First-principles data

Calculations on the reaction Ru(dmpd)* + H2 → RuH(dmpd)* + H* (with that H on an atom that held the fragment) on amorphous HfO2 with 6.7 OH per nm², functionalized through O-H* + Ru(dmpd)2 → O-Ru(dmpd)* + Hdmpd, dmpd = dimethylpentadienyl (1.19 nm² supercell, gas pressure 10 Pa) with transition-state theory on rev-vdW-DF2//r2SCAN+rVV10 (remark: not checked against measurements; one patch of a glass that a learned potential made; the precursor's own reaction is doubtful) yield a log10 of the first-order rate constant for reaction of the adsorbed species, in s⁻¹, at 250 °C of 4.4.
With transition-state theory on rev-vdW-DF2//r2SCAN+rVV10, we obtain for the reaction [C2H5O]* + HfI4 → I* + [C2H5O]HfI3 at a full inhibitor layer of ethanol (bound by EtOH → C2H5O* + ½ H2; 5.7 per nm²) on clean (0001) facet of Ru (1.57 nm² supercell, gas pressure 10 Pa) (remark: not checked against measurements; a lower path may exist; from a constrained structure, not a true saddle; the top may be a constrained point on the way into the layer; with estimated vibrations) a log10 of the first-order rate constant for reaction of the adsorbed species, in s⁻¹, at 250 °C of 1.3.
With transition-state theory on optB88-vdW//r2SCAN+rVV10, we obtain for the reaction [C5H14NSi]* + ZrCp(NMe2)3 → NMe2* + [C5H14NSi]Zr(C5H5)(NMe2)2* (ZrCp(NMe2)3 = (cyclopentadienyl)tris(dimethylamido)zirconium) at a full inhibitor layer of (dimethylamino)trimethylsilane (bound by SiMe3(NMe2) → SiC5H14N* + ½ H2; 2.0 per nm²) on bare W(110) (1.48 nm² cell, gas at 10 Pa) (remark: not checked against measurements; from a constrained structure, not a true saddle; with estimated vibrations) a log10 of the first-order rate constant for reaction of the adsorbed species, in s⁻¹, at 250 °C of -21.1.